ordered Ba₀.₂₅Ca₀.₇₅O (space group #221), at the lattice parameters of SrCa₃O₄ by PBEsol+D3 => isotropic shear modulus μ (Hill approximation) 73.01 GPa, E_VRH 188.2 GPa, stiffness matrix element C11 305.9 GPa, stiffness matrix element C12 70.33 GPa, stiffness matrix element C44 52.47 GPa